First-principles data

Formula; System; Functional; Remark; Result
a-In-Zn-O (cation ratio In:Zn = 2:1); "Zn atom (bonded to 4 O; 2.66 Å from the defect) at interstitial H (charge +1; as a hydroxyl; nearest metals Zn at 2.5 Å, In at 2.6 Å, In at 2.6 Å, Zn at 2.7 Å and In at 2.8 Å)"; HSE06 on r2SCAN geometries; "such values missed their lab check; a learned potential made the glass"; nuclear quadrupole coupling constant C_Q of ⁶⁷Zn 21.4 MHz
a-Ga-Zn-O (cation ratio Ga:Zn = 1:5); "Zn atom (bonded to 4 O; 3.33 Å from the defect) at an O vacancy (charge +2; the missing O was bonded to 4 Zn; nearest metals Zn at 1.9 Å, Zn at 2.0 Å, Zn at 2.3 Å, Zn at 2.4 Å and Ga at 2.9 Å)"; r2SCAN; "such values missed their lab check; a learned potential made the glass; the sign means little, as η is near 1"; "nuclear quadrupole coupling constant C_Q of ⁶⁷Zn -16.7 MHz; η_Q 0.97"
amorphous Ga-Zn oxide (Ga:Zn = 1:2); "Zn atom (bonded to 5 O; 3.80 Å from the defect) at interstitial H (charge -1; as a hydroxyl; nearest metals Zn at 2.4 Å, Zn at 2.4 Å, Zn at 2.4 Å, Zn at 2.7 Å and Ga at 2.9 Å)"; r2SCAN; "such values missed their lab check; a learned potential made the glass; it may ionize in a larger cell; metals trap two of the electrons, and in HSE06 such forms are almost never as stable as charge +1; includes a lasting rearrangement of the glass"; "nuclear quadrupole coupling constant C_Q of ⁶⁷Zn 13.7 MHz; η_Q 0.31"
amorphous In-Ga-Zn oxide (In:Ga:Zn = 1:3:6); "Zn atom (bonded to 4 O; 2.60 Å from the defect) at interstitial H (charge -1; as H on metal; nearest metals Zn at 1.6 Å, Zn at 1.8 Å, Zn at 2.6 Å, Ga at 2.9 Å and Ga at 3.4 Å)"; r2SCAN; "such values missed their lab check; a learned potential made the glass; usually not the lowest form at this charge; includes a lasting rearrangement of the glass; the sign means little, as η is near 1"; "nuclear quadrupole coupling constant C_Q of ⁶⁷Zn -35.1 MHz; η_Q 1"
amorphous In-Ga-Zn oxide (In:Ga:Zn = 2:1:3); Zn atom (bonded to 4 O at 1.90 to 2.06 Å), defect-free, quenched sample 3; r2SCAN; "such values missed their lab check; a learned potential made the glass"; "nuclear quadrupole coupling constant C_Q of ⁶⁷Zn 38.3 MHz; η_Q 0.33"
amorphous In-Ga-Zn oxide (In:Ga:Zn = 1:1:2); "Zn atom (bonded to 4 O; 2.95 Å from the defect) at an O vacancy (charge +2; the missing O was bonded to 1 Ga and 3 Zn; nearest metals Zn at 2.1 Å, Zn at 2.3 Å, Ga at 2.9 Å, Zn at 2.9 Å and Zn at 3.4 Å)"; r2SCAN; "such values missed their lab check; a learned potential made the glass; the sign means little, as η is near 1"; "nuclear quadrupole coupling constant C_Q of ⁶⁷Zn -27.2 MHz; η_Q 0.96"
amorphous In-Zn oxide (In:Zn = 1:5); Zn atom (bonded to 4 O at 1.92 to 1.98 Å), defect-free, quenched sample 4; r2SCAN; "such values missed their lab check; a learned potential made the glass; the sign means little, as η is near 1"; "nuclear quadrupole coupling constant C_Q of ⁶⁷Zn 20.6 MHz; η_Q 0.90"
amorphous In-Ga-Zn oxide (In:Ga:Zn = 2:1:2); "Zn atom (bonded to 5 O; to 4 O without the defect; 3.31 Å from the defect) at an O vacancy with one H 3.2 Å away (charge -1; as H on metal; the missing O was bonded to 1 In, 1 Ga and 2 Zn; the metals nearest to the vacant site are Ga at 1.5 Å, In at 1.9 Å, Zn at 2.2 Å, In at 3.0 Å and In at 3.6 Å)"; HSE06 on r2SCAN geometries; "such values missed their lab check; a learned potential made the glass; metals trap two of the electrons, and in HSE06 such forms are almost never as stable as charge +1; the sign means little, as η is near 1"; nuclear quadrupole coupling constant C_Q of ⁶⁷Zn -5.8 MHz
non-crystalline In–Ga–Zn oxide with [In]:[Ga]:[Zn] = 1:1:4; "Zn atom (bonded to 4 O; 2.45 Å from the defect) at interstitial H (charge +1; as a hydroxyl; nearest metals Zn at 2.4 Å, Zn at 2.4 Å, Zn at 2.4 Å, Zn at 2.6 Å and In at 2.7 Å)"; LAK on r2SCAN geometries; "such values missed their lab check; a learned potential made the glass; includes a lasting rearrangement of the glass"; nuclear quadrupole coupling constant C_Q of ⁶⁷Zn 16.7 MHz
non-crystalline In–Ga–Zn oxide with [In]:[Ga]:[Zn] = 10:1:1; "Zn atom (bonded to 5 O; to 4 O without the defect; 3.19 Å from the defect) at an O vacancy with one H 2.5 Å away (charge -1; as H on metal; the missing O was bonded to 3 In and 1 Ga; the metals nearest to the vacant site are Ga at 1.6 Å, In at 2.1 Å, In at 2.2 Å, In at 2.4 Å and In at 3.6 Å)"; HSE06 on r2SCAN geometries; "such values missed their lab check; a learned potential made the glass; the structure isn't a minimum in HSE06; metals trap two of the electrons, and in HSE06 such forms are almost never as stable as charge +1"; nuclear quadrupole coupling constant C_Q of ⁶⁷Zn 25.0 MHz
a-InGaZnO4 obtained at a quenching rate of 3 K ps⁻¹; "Zn atom (bonded to 5 O; 2.57 Å from the defect) at interstitial H (charge -1; as a hydroxyl; nearest metals Ga at 2.3 Å, Zn at 2.4 Å, Zn at 2.5 Å, Zn at 2.6 Å and In at 2.6 Å)"; HSE06 on r2SCAN geometries; "such values missed their lab check; a learned potential made the glass; it may ionize in a larger cell; metals trap two of the electrons, and in HSE06 such forms are almost never as stable as charge +1"; nuclear quadrupole coupling constant C_Q of ⁶⁷Zn -9.8 MHz
non-crystalline In–Ga–Zn oxide with [In]:[Ga]:[Zn] = 3:2:1; "Zn atom (bonded to 4 O; to 5 O without the defect; 3.46 Å from the defect) at an O vacancy holding one H (charge -1; as H on metal; the missing O was bonded to 1 In, 1 Ga and 2 Zn; nearest metals Ga at 1.8 Å, Zn at 2.1 Å, In at 2.4 Å, Zn at 2.7 Å and Ga at 3.2 Å)"; r2SCAN; "such values missed their lab check; a learned potential made the glass; it may ionize in a larger cell; metals trap two of the electrons, and in HSE06 such forms are almost never as stable as charge +1"; "nuclear quadrupole coupling constant C_Q of ⁶⁷Zn 25.8 MHz; η_Q 0.76"